Computed values

orthorhombic BeHgMgS3 (space group #44) by PBEsol -> volume 20 Å³/atom
MgZrTiO5 (space group Cmc21) by r2SCAN -> volume 12 Å³/atom